First-principles data

Calculations on the reduction [WO2Cl(OH)2(H2O)]⁻ + H⁺ + e⁻ = [WOCl(OH)3(H2O)]⁻ in aqueous solution with LC-ωPBE-D3(BJ)/SMD//B3LYP-D4 with no outer waters (remark: the same calculation in ωB97M-V/SMD missed its lab check; the method's mean absolute error on like measurements is 0.44 V) yield a standard reduction potential on the SHE scale of -0.29 V.